DFT results

Within r²SCAN, the Ti-Nb-Zn compound TiNbZn6 (No. 123) (remark: metallic, and in good metals electrons carry most of the heat) is found to have an electronic thermal conductivity from the Wiedemann–Franz law at 300 K of 31 W/m·K, a K/G of 1.89, a longitudinal wave velocity of 5.22 km s⁻¹, a S-wave velocity VS of 2.91 km s⁻¹, an average acoustic velocity of 3.24 km s⁻¹, a Debye characteristic temperature of 393 K and a theoretical minimum κL of 1.0 W/m·K.
the Ca-La-Y-Ru compound CaLaY2Ru (No. 123) was studied in r²SCAN, where its lanthanum 5d occupation number per atom equals 2.4, its band center ε_5d − EF of occupied La states equals -1.63 eV, its lanthanum 4f occupation number per atom equals 0.2, its band center ε_4f − EF of occupied La states equals -1.47 eV, its yttrium 4d occupation number per atom equals 1.9 and its band center ε_4d − EF of occupied Y states equals -1.58 eV.
Within r²SCAN+rVV10, LaSc3Te6 (P21/m) is found to have an average atomic basin volume of lanthanum from Bader analysis of 22.6 Å3, an average atomic basin volume of scandium from Bader analysis of 12.1 Å3 and an average atomic basin volume of tellurium from Bader analysis of 40.1 Å3.
Within r²SCAN, Ti2TaGaC2 (titanium tantalum gallium carbide) (No. 194) is found to have a small-sphere absorption in water over the 400–700 nm range of 14 μm²/μm³ and a small-sphere absorption in water over the 700–1350 nm range of 4.5 μm²/μm³.
BaCa(OH)2Cl2 (No. 156) was studied in r²SCAN + SOC, where its energy separation of the spin-split valence bands equals 59 meV and its SOC-induced conduction-band spin splitting equals 0.00 meV.
Within r²SCAN, Y2CoAl4Si2 (yttrium cobalt aluminum silicide) (No. 139) is found to have an imaginary part of the interband dielectric function at 3 eV of 19 and an imaginary part of the interband dielectric function at 5 eV of 13.
LaRh2PdGa4 (R-3m) was studied in r²SCAN, where its mean atoms-in-molecules (AIM) charge on La equals 1.47 e, its mean atoms-in-molecules (AIM) charge on Rh equals -0.89 e, its mean atoms-in-molecules (AIM) charge on Pd equals -0.50 e and its mean atoms-in-molecules (AIM) charge on Ga equals 0.20 e.
Within r²SCAN, Sr2Ir3PdGa4 (P-4m2) is found to have an electric field gradient Vzz at Sr of -1.59 ×10²¹ V/m², a quadrupole asymmetry parameter for strontium of 0.48, a magnitude of the Sr quadrupole coupling constant of 11.7 MHz, a highest NQR transition frequency for Sr of 1.91 MHz, an electric field gradient Vzz at Pd of 10.7 ×10²¹ V/m² and a quadrupole asymmetry parameter for palladium of 0.00.
Within r²SCAN, the Y-Ir-Pt-Al compound Y2IrPt3Al4 (No. 115) is found to have an electric field gradient Vzz at Y of 3.07 ×10²¹ V/m² and a quadrupole asymmetry parameter for yttrium of 0.31.
the V-Mo compound V4Mo (No. 166) was studied in r²SCAN, where its plasma frequency equals 5.20 eV, its RMS Fermi velocity equals 3.42 ×10⁵ m/s, its ρ0 × λ equals 6.87 ×10⁻¹⁶ Ω m², its plasma frequency along the direction where it is lowest equals 4.69 eV, its ωp,max equals 5.44 eV and its resistivity × MFP along the best axis equals 6.05 ×10⁻¹⁶ Ω m².
Within r²SCAN, the Sc-Sn compound Sc3Sn (No. 221) is found to have an imaginary part of the interband dielectric function at 3 eV of 7.5 and an imaginary part of the interband dielectric function at 5 eV of 11.
Within r²SCAN+rVV10, C8H16N2S4 (P21/c) is found to have an electric field gradient Vzz at N of -7.92 ×10²¹ V/m², a quadrupole asymmetry parameter for nitrogen of 0.02, a magnitude of the N quadrupole coupling constant of 3.92 MHz and a highest NQR transition frequency for N of 2.96 MHz.
Within r²SCAN, NbTcP (niobium technetium phosphide) (No. 62) is found to have a 4d-projected local density of states at the Fermi level per eV per niobium atom of 0.83, a 4d-projected local density of states at the Fermi level per eV per technetium atom of 0.98 and a 3p-projected local density of states at the Fermi level per eV per phosphorus atom of 0.077.
GdOF (gadolinium oxyfluoride) (No. 129) was studied in HSE, where its theoretical E_gap equals 6.42 eV.
BaMn3Cr4O12 (barium manganese chromium oxide) (No. 204) was studied in r²SCAN+U, where its ΔHf equals -2.29 eV/atom.
LaLuO3 (R-3) was studied in r²SCAN shifted to the HSE06 gap, where its real part of the refractive index at 589 nm with the electric field perpendicular to c equals 2.02 and its n (E ∥ c, λ = 589 nm) equals 1.99.
UB2C (No. 166) was studied in r²SCAN, where its unscreened free-carrier plasma energy ħω_p equals 1.83 eV, its smallest principal value of unscreened ħω_p equals 1.76 eV, its first (lowest) plasmon energy equals 18.37 eV, its αs (opaque sample) equals 50 %, its daylight transmittance of a 10 nm film equals 31 % and its width of the hyperbolic frequency range equals 0.00 eV.
the Ta-Pt-Ga compound TaPt9Ga2 (No. 123) was studied in r²SCAN, where its small-sphere absorption in water over the 400–700 nm range equals 8.1 μm²/μm³ and its small-sphere absorption in water over the 700–1350 nm range equals 2.5 μm²/μm³.
the Sc-Zr-Ru compound Sc2ZrRu2 (No. 65) was studied in r²SCAN, where its average atomic basin volume of scandium from Bader analysis equals 16.6 Å3, its average atomic basin volume of zirconium from Bader analysis equals 12.9 Å3 and its average atomic basin volume of ruthenium from Bader analysis equals 26.3 Å3.
Na3Sr(O2)4 (No. 69) was studied in r²SCAN, where its 4d-projected local density of states at the Fermi level per eV per strontium atom equals 0.074 and its 2p-projected local density of states at the Fermi level per eV per oxygen atom equals 0.77.
TlIrCl6 (C2) was studied in r²SCAN+rVV10, where its conduction-band effective mass equals 1.60 m_0.
BaSr2IrO5 (barium strontium iridium oxide) (No. 71) was studied in r²SCAN, where its ΔHf equals -2.37 eV/atom.
H2SeO4 (P212121) was studied in r²SCAN+rVV10, where its conduction-band effective mass equals 0.63 m_0.
Within r²SCAN, Ir2TiSi (iridium titanium silicide) (No. 63) is found to have a ΔHf of -0.88 eV/atom.
Na2MnHf2Se6 (sodium manganese hafnium selenide) (No. 12) was studied in r²SCAN+rVV10, where its manganese 3d occupation number per atom equals 5.3, its manganese 3d band centre (filled states only, valence band top at zero) equals -2.78 eV, its hafnium 5d occupation number per atom equals 2.6, its selenium 4p occupation number per atom equals 4.8 and its selenium 4p band centre (filled states only, valence band top at zero) equals -2.62 eV.
Within r²SCAN+U, Ce6OsBr10 (cerium osmium bromide) (No. 2) is found to have an energy separation to the next valence band of the same spin of 0.20 eV.
Within r²SCAN, HfZr3C2Te2 (No. 156) is found to have a perceptual lightness L* of 71, an a* of 5, a colour coordinate b* of 8 and a CIELAB chroma of 10.
MgNbGe (magnesium niobium germanide) (No. 129) was studied in r²SCAN, where its niobium 4d occupation number per atom equals 4.4, its band center ε_4d − EF of occupied Nb states equals -1.83 eV, its germanium 4s occupation number per atom equals 1.5, its band center ε_4s − EF of occupied Ge states equals -8.50 eV, its germanium 4p occupation number per atom equals 3.6 and its band center ε_4p − EF of occupied Ge states equals -2.39 eV.
Within r²SCAN, Re5Co2P12 (rhenium cobalt phosphide) (No. 58) is found to have a ρλ along the worst axis of 103 ×10⁻¹⁶ Ω m².
Within r²SCAN+U, ZnCrSi4O10 (No. 130) is found to have a formation energy relative to the convex hull of 88 meV atom⁻¹ and a density of 3.36 g/cm³.
La5NiRe3O16 (P-1) was studied in r²SCAN+U shifted to the HSE06 gap, where its theoretical absorption onset relative to the band gap equals 0.17 eV, its direct-transition absorption onset at α = 10 × 10⁴ cm⁻¹ equals 2.14 eV, its direct absorption coefficient at 589 nm equals 6.2 per μm and its theoretical maximum power conversion efficiency of a 0.5 μm thick solar cell from direct absorption equals 26.3 %.
Within r²SCAN, Co5Ni3Al18 (Cm) is found to have a bulk modulus K of 140 GPa.